Simulation summary

DD-r2SCAN predicts that a pair made of substitutional Cl on the C site and a vacant C site in 4H-SiC (C(k) and C(k) sites, total magnetization 0 μ_B (q = +3) and 1 μ_B (q = +2), metastable structure at q = +3) (remark: from an extrapolated curve; such barriers missed their lab check, and real ones can be far lower) has a classical barrier for electron capture at charge state +3 (configuration-coordinate diagram) of 1.33 eV.
r2SCAN on r2SCAN+rVV10 geometries predicts that a C atom (bonded to 3 H and C) of intact adsorbed BuOH on hydroxylated monoclinic HfO2(-111), with 2.3 terminal OH and 2.3 bridging OH per nm² (coverage 0.76 per nm²) has a ground-state QTAIM charge of C of 0.07 e, a Bader atomic charge q(C) in the core-hole final state, hole charge counted of -1.09 e and a core-hole-induced increase in the adsorbate's Bader electron count (overestimates CT) of 0.07.
LDA gives Dy-substituted anatase TiO₂ with 2 Dy on the Ti sublattice and 1 vacancy on the O sublattice per 12 f.u. (most stable configuration found, fully relaxed cell, P1 symmetry, ideal anatase axes with a ≤ b) (remark: not checked against measurements; the anatase cell is partly reconstructed) a cell parameter a of 3.568 angstrom, a b lattice parameter of 3.582 angstrom, a cell parameter along the c axis of 10.624 angstrom, a unit-cell volume per formula unit (V/Z) of 33.01 Å3 and a maximum absolute deviation of the lattice angles α, β, γ from 90° of 12.8 deg.
r2SCAN on r2SCAN+rVV10 geometries predicts that a C atom (bonded to 3 F and C; C-F 1.34 to 1.35 Å, C-C 1.51 Å) of intact adsorbed hexafluoroacetylacetone (enol) on bare Rh(111) (coverage 1.01 per nm²) has a ground-state QTAIM charge of C of 1.82 e, a Bader atomic charge q(C) in the core-hole final state, hole charge counted of 0.82 e and a core-hole-induced increase in the adsorbate's Bader electron count (overestimates CT) of 0.64.
transition-state theory on HSE06-D3(BJ)//r2SCAN+rVV10 predicts that the reaction O-H* + MoO2Cl2 → O-MoO2Cl* + HCl at a full inhibitor layer of aniline (bound by aniline + OH* → C6H6N* + H2O; 3.4 per nm²) on amorphous SiO2 with 4.1 OH per nm² (1.45 nm² cell, gas at 10 Pa) (remark: not checked against measurements; one patch of a glass that a learned potential made; the slab has a lower form; with estimated vibrations) has a log10(r_net / s⁻¹) per site at 250 °C, competing reactions neglected of -12.1, a log10(r_net / s⁻¹) per site at 400 °C, competing reactions neglected of -9.4 and a log10(r_net / s⁻¹) per site at 550 °C, competing reactions neglected of -7.7.
HSE06 on r2SCAN+rVV10 geometries gives an antiparallel-stacked ZrSe₂ bilayer in the AbC AcB configuration (anions in capital letters, lowest plane first, field D/ε0 applied along the stacking axis, positive bottom to top, atoms not allowed to move, steps give the vacuum over the slab relative to that under it, omitting the drop the field alone would produce) (remark: not checked against measurements) an electrostatic potential jump at a displacement field of -2 V/nm of -1994.6 mV, an electrostatic potential jump at a displacement field of 0 V/nm of 55.4 mV and an electrostatic potential jump at a displacement field of 2 V/nm of 2106.2 mV.
transition-state theory on optB88-vdW//r2SCAN+rVV10 predicts that the reaction [C2H2N3]* + HfCp(NMe2)3 → NMe2* + [C2H2N3]Hf(C5H5)(NMe2)2* (HfCp(NMe2)3 = (cyclopentadienyl)tris(dimethylamido)hafnium) at a full inhibitor layer of 1,2,4-triazole (bound by triazole → C2H2N3* + ½ H2; 5.4 per nm²) on bare Cu(111) slab (10 Pa gas pressure, 1.48 nm² cell) (remark: not checked against measurements; a structure isn't fully relaxed; from a constrained structure, not a true saddle; with estimated vibrations) has a log10 of the first-order rate constant for reaction of the adsorbed species, in s⁻¹, at 250 °C of -16.7.
scalar-relativistic LDA gives an isolated pair of neutral Ti and Sn atoms (lowest electronic state found, relative to the separate atoms) (remark: not checked against measurements) a two-body interaction energy at 1.2 Å separation of 68.15 eV, a two-body interaction energy at 1.3 Å separation of 44.62 eV, a two-body interaction energy at 1.4 Å separation of 28.88 eV, a two-body interaction energy at 1.5 Å separation of 18.20 eV, a two-body interaction energy at 1.6 Å separation of 11.17 eV and a two-body interaction energy at 1.8 Å separation of 3.256 eV.
PBEsol gives the Σ9 (221)[1-10] symmetric tilt grain boundary in diamond-cubic C (remark: from thin grains and few k-points, so it can be tenths of an eV off) a computed energy gap of 4.18 eV.
harmonic transition-state theory on RPBE//rev-vdW-DF2 predicts that the surface reaction Mo(C₂H₄)Cl₄_ads → MoCl₄_ads + C₂H₄_ads over Mo(110) (remark: no saddle was found on the path) has a log10(k_1/s⁻¹), forward step, T = 200 °C of 13.0, a log10(k_1/s⁻¹), forward step, T = 300 °C of 13.1, a log10(k_1/s⁻¹), forward step, T = 400 °C of 13.1 and a log10 of the reverse reaction rate per site in s⁻¹ at unit coverages and 300 °C of 4.9.
PBEsol ΔSCF on r2SCAN+rVV10 geometries gives an O atom (in CH4AlO; bonded to H and Al; accepting an H bond from O) of the adsorbed product of the step O-AlMe2* + H2O → O-AlMe(OH)* + CH4 (earlier: AlMe3 monomer binds at O-H and loses Me as CH4) on amorphous InGaZnO₄ with 6.9 OH groups/nm² (areal coverage of 0.86 per square nanometer) (remark: not checked against measurements; one small patch, and a learned potential made the glass; the surface is metastable, as it has a lower form; the product may have lower forms) an O 1s XPS peak shift in binding energy, referenced to O with 2 bonded H neighbours in H₂O vapour of -4.27 eV.
r2SCAN+rVV10 gives atomic S adsorbed on hydroxylated anatase TiO2(001), with 4.7 terminal OH per nm² (surface concentration 0.78E14 cm-2) (remark: the real surface's reconstruction is left out) a net atoms-in-molecules (Bader) charge on the adsorbate of 0.14 e, a ΔE_vac on adsorption of -0.04 eV and an adsorbate magnetic moment, Hirshfeld spin analysis, magnitude of 0.00 Bohr magnetons.
r2SCAN+rVV10 gives polar orthorhombic (Pca21) Hf0.5Zr0.5O2 with Ti on 6.25% of the cation sites ((111) film at +3% biaxial strain, one quasi-random Hf15Zr15Ti2O64 cell, uniform polarization reversal through the tetragonal structure) (remark: not checked against measurements) a switching barrier E_b of 29.4 meV per formula unit, an energy of the polarization-reversed state with respect to the starting state, for a fixed dopant arrangement of 7.4 meV per formula unit, a spontaneous polarization P_s (half the switched charge along c) of 39.7 μC/cm² and a spontaneous polarization along the film normal of 22.5 μC/cm².
CCSD(T)//ωB97X-D3(BJ) gives dissociative electron ionisation of an isolated VO(NH₂)₂ molecule giving neutral V(NH₂)₂, O⁺ and 2 outgoing electrons (remark: not checked against measurements; a large triples correction) a thermodynamic threshold energy at 0 K of 20.49 eV.
r2SCAN with semicore states gives an O atom (bonded to 1 In, 1 Ga and 1 Zn at 1.81 to 2.22 Å) in In-Ga-Zn oxide (amorphous, 1:1:2 metal atomic ratio) (defect-free, melt-quenched sample 1) (remark: such values missed their lab check; a learned potential made the glass) a ¹⁷O NMR quadrupolar coupling parameter C_Q of 4.50 MHz.
scalar-relativistic r2SCAN gives a free pair of neutral lithium and molybdenum atoms (spin treatment: unrestricted, state: lowest found) a number of spin-up minus spin-down electrons with the atoms 0.8 Å apart of 1, a number of spin-up minus spin-down electrons with the atoms 0.9 Å apart of 1, a number of spin-up minus spin-down electrons with the atoms 1 Å apart of 1, a number of spin-up minus spin-down electrons with the atoms 1.1 Å apart of 3, a number of spin-up minus spin-down electrons with the atoms 1.2 Å apart of 3 and a number of spin-up minus spin-down electrons with the atoms 1.3 Å apart of 3.